First-principles data

[HSE06] Y4CoPd (C2/c), (001) surface, film thickness 10.2 Å: vacuum work function = 3.0 eV
[HSE06] BaPdIn (C2/m), (010) surface, film thickness 4.7 Å: vacuum work function = 3.0 eV
[HSE06] HfAgZn, (10-10) surface slab, thickness t ≈ 13 Å (ordered-cell indices), Au substitution at the outermost Ag sites: vacuum work function = 4.2 eV
[rev-vdW-DF2] YScAg4 (Cmmm), (100) surface, film thickness 10.2 Å: vacuum work function = 4.0 eV
[HSEsol] Ta8Rh (I4/mmm), (110) surface, film thickness 13.6 Å: vacuum work function = 5.0 eV
[GGA-PBEsol] Sc2N (P6_3mc), (11-20) surface, film thickness 4.8 Å: vacuum work function = 3.0 eV
[HSE06] MoIr8, (100) surface slab, parent-cubic {110} orientation, with a thickness of about 8 Å: vacuum work function = 4.7 eV
[r2SCAN+D3(BJ)+SOC] AgCuAu2Sn2 (Cmme), (010) surface, 19.9 Å film: vacuum work function = 4.6 eV
[HSE06] Sc6Au5Ag, (010) film, about 7 Å thick ({110} on the underlying cubic axes), with Li for the outermost Au: vacuum work function = 3.7 eV
[r2SCAN+rVV10] TiPdNiSn (F-43m), (110) surface, film thickness 6.6 Å: vacuum work function = 4.5 eV
[LDA] MgRhIn2 (Cmcm), (001) surface, film thickness 4.2 Å (remark: doubtful): vacuum work function = 3.7 eV
[HSE06] ZrAuGa (Pnma), (110) surface, film thickness 6.9 Å: vacuum work function = 4.1 eV
[GGA-PBEsol] TaNb8 (I4/mmm), (100) surface, film thickness 9.8 Å: vacuum work function = 3.7 eV
[r2SCAN+SOC] Sc3Se2S (Immm), (100) surface, film thickness 7.5 Å: vacuum work function = 3.1 eV
[HSE06] Nb3As2P (Imm2), (010) surface, film thickness 15.2 Å: vacuum work function = 4.8 eV
[GGA-PBEsol] BaRhPdSb2, (100) surface slab, roughly 9 angstroms thick, using the ordered phase's crystallographic axes: vacuum work function = 3.9 eV
[HSE06] NbW3Mo6 (P2_1/m), (010) surface, film thickness 6.7 Å: vacuum work function = 4.8 eV
[HSEsol] Sr2Pd2Zn3 (C2/m), (010) surface, 10.3 Å film: vacuum work function = 3.1 eV
[r²SCAN] Co2Pt2NiAl (C2/m), (010) surface, 7.4 Å film: vacuum work function = 4.8 eV
[HSE06] TaAl6, (101) surface slab, parent-cubic {771} orientation, with a thickness of about 8 Å: vacuum work function = 4.0 eV
[GGA-PBEsol] HfN (P6_3/mmc), (10-10) surface, film thickness 8.1 Å: vacuum work function = 3.8 eV [lab value: HfN (Fm-3m): work function 3.7 eV]
[HSE12] LaPdAuGe2 (P4/nmm), (100) surface, film thickness 8.8 Å: vacuum work function = 4.1 eV
[r²SCAN] Mn3Ga2Al2, (100) surface slab, thickness t ≈ 8 Å (ordered-cell indices), Sn substitution at the outermost Al sites: vacuum work function = 4.5 eV
[AM05] TaPdNiTe3, neutral vacancy on the Te sublattice (V_Te) (next to 3 Pd and 1 Ta) in a sheet, simulation box of 36 atoms (remark: doubtful): vacuum work function = 4.3 eV